Simulation summary

2H-aluminum nitride, Br at the N position / HSE06 (remark: this charge state isn't settled) / nearest-neighbour distance dNN of Br (neighbour: Al), charge +2 2.34 Å / Δr(Br) from the lattice site, q = +2 0.11 Å / nearest-neighbour distance dNN of Br (neighbour: Al), charge 0 2.35 Å / Δr(Br) from the lattice site, q = 0 0.12 Å / nearest-neighbour distance dNN of Br (neighbour: Al), charge -1 2.35 Å / Δr(Br) from the lattice site, q = -1 0.09 Å